Simulation summary

Q: What does rev-vdW-DF2 give for the reaction Ir(EtCp)(chd)* → Ir(cyclo[C(CHCH3)CHCHCHCH])(chd)* + H* on Ir(111) precovered with 3.7 NH per nm² (1.61 nm² cell, chd: 1,3-cyclohexadiene) (remark: this method missed its lab check on clean surfaces' barriers; the layer has a lower arrangement that the search missed; the search may have missed a lower arrangement of the layer; any barrier to entering the layer is left out)?
A: The apparent activation barrier, referenced to the gas-phase reactant is 0.24 eV.

Q: What does optB88-vdW//rev-vdW-DF2 give for the reaction MoBr4* → MoBr3* + Br* on Mo(110) precovered with 10.7 H per nm² (1.12 nm² cell) (remark: the same calculation in rev-vdW-DF2 missed its lab check on clean surfaces' barriers; any barrier to entering the layer is left out)?
A: The apparent activation barrier, referenced to the gas-phase reactant is -4.21 eV.

Task: estimate the r2SCAN+rVV10//rev-vdW-DF2 result for the reaction Si2H6* → 2 SiH3* on Rh(211) precovered with 1.7 hfac per nm² (1.78 nm² cell, hfac: hexafluoroacetylacetonate) (remark: the same calculation in rev-vdW-DF2 missed its lab check on clean surfaces' barriers; the layer has a lower arrangement that the search missed; the layer rearranges into a higher form than its reference, and a lower one may exist; the search may have missed a lower arrangement of the layer; the path may rise further; only an estimate, as no saddle converged; the slab's lower magnetic state isn't used).
Answer: apparent activation barrier, referenced to the gas-phase reactant -0.30 eV

Task: estimate the optB88-vdW//rev-vdW-DF2 result for dissociation of adsorbed Ru(acac)2(CO)2 into Ru(acac)(CO)2* and acac* on ruthenium(0001) bearing an Si precoverage of 12.6 nm⁻² (1.59 nm² cell, acac: acetylacetonate) (remark: the same calculation in rev-vdW-DF2 missed its lab check on clean surfaces' barriers; the layer has a lower arrangement that the search missed; the search may have missed a lower arrangement of the layer; the path may rise further; only an estimate, as no saddle converged).
Answer: apparent activation barrier, referenced to the gas-phase reactant -0.45 eV